Computed values

LAK + Landauer transport predicts that Cl in fcc Cu (at the Σ7 (321)[-111] STGB) (substitutional (Cu replaced), solute loading 1.05 atoms per nm²) (remark: the same calculation in r2SCAN missed its lab check on pure metals' clean boundaries; may not be converged) has a specific resistance added to the clean boundary's of 0.152 fΩ m², a specific resistance of 0.314 fΩ m², a mean electron reflection probability of 26.4 % and a Landauer conductance per area of 0.8408 ×10¹⁵ S/m².
LAK + Landauer transport predicts that substitutional S on the Al site at the Σ5(210)[001] symmetric tilt grain boundary of CsCl-type NiAl (solute coverage 2.73 atoms/nm²) (remark: the same calculation in r2SCAN missed its lab check on pure metals' clean boundaries; may not be converged) has a specific resistance added to the clean boundary's of 0.037 fΩ m², a specific resistance of 0.888 fΩ m², a mean electron reflection probability of 47.4 % and a Landauer conductance per area of 0.5333 ×10¹⁵ S/m².
r2SCAN + Landauer transport predicts that F at the Σ5 (210)[001] symmetric tilt grain boundary in fcc Ir (substitutional (Ir replaced), solute loading 1.21 atoms per nm²) (remark: this method missed its lab check on pure metals' clean boundaries; may not be converged) has a specific resistance added to the clean boundary's of 0.153 fΩ m², a specific resistance of 0.611 fΩ m², a mean electron reflection probability of 55.6 % and a Landauer conductance per area of 0.9108 ×10¹⁵ S/m².
LAK + Landauer transport gives Ni_Cu substitution at the (101)[010] STGB in θ-CuAl2 (solute coverage 4.34 atoms/nm²) (remark: the same calculation in r2SCAN missed its lab check on pure metals' clean boundaries; a lower structure of the clean boundary exists; may not be converged) a specific resistance added to the clean boundary's of 0.098 fΩ m², a specific resistance of 0.775 fΩ m², a mean electron reflection probability of 42.6 % and a Landauer conductance per area of 0.5495 ×10¹⁵ S/m².
r2SCAN + Landauer transport gives Ni segregated to the Σ11 (113)[1-10] symmetric tilt GB in face-centred cubic Rh (substitutional (Rh replaced), solute loading 2.78 atoms per nm²) (remark: this method missed its lab check on pure metals' clean boundaries; what a magnetic solute adds depends strongly on the functional; the functionals differ on the solute's moment; may not be converged) a specific resistance added to the clean boundary's of 0.049 fΩ m², a specific resistance of 0.243 fΩ m², a mean electron reflection probability of 36.5 % and a Landauer conductance per area of 1.499 ×10¹⁵ S/m².
PBEsol + Landauer transport predicts that bcc Mo Σ33 (33.6°) asymmetric grain boundary (-2 -13 5)/(-3 -3 2) with an O interstitial (position 2 in the MLIP stability order of 90 sites (most stable = 1), coverage of 0.72 solute atoms per nm²) (remark: the same calculation in r2SCAN missed its lab check on pure metals' clean boundaries) has a specific resistance added to the clean boundary's of 0.043 fΩ m², a specific resistance of 0.856 fΩ m², a mean electron reflection probability (incident from the (-2 -13 5) grain) of 52.2 %, a mean electron reflection probability (incident from the (-3 -3 2) grain) of 51.4 % and a Landauer conductance per area of 0.6051 ×10¹⁵ S/m².
r2SCAN + Landauer transport gives manganese on the Sc sublattice at the Σ5 (210)[001] symmetric tilt grain boundary in L1₂-ordered Al3Sc (solute coverage 2.68 atoms/nm²) (remark: this method missed its lab check on pure metals' clean boundaries; what a magnetic solute adds depends strongly on the functional; may not be converged) a specific resistance added to the clean boundary's of 0.42 fΩ m², a specific resistance of 1.96 fΩ m², a mean electron reflection probability of 53.0 % and a Landauer conductance per area of 0.2709 ×10¹⁵ S/m².
LAK + Landauer transport gives the C-decorated hcp Ru (8 -9 1 5)/(4 -3 -1 -15) 86° asymmetric GB (lowest arrangement found, 7.72 solute atoms per nm²) (remark: the same calculation in r2SCAN missed its lab check on pure metals' clean boundaries; the solute changed the boundary's structure; a lower structure may exist) a specific resistance added to the clean boundary's of 0.044 fΩ m², a specific resistance of 0.866 fΩ m², a mean electron reflection probability (incident from the (8 -9 1 5) grain) of 55.8 %, a mean electron reflection probability (incident from the (4 -3 -1 -15) grain) of 61.6 % and a Landauer conductance per area of 0.6784 ×10¹⁵ S/m².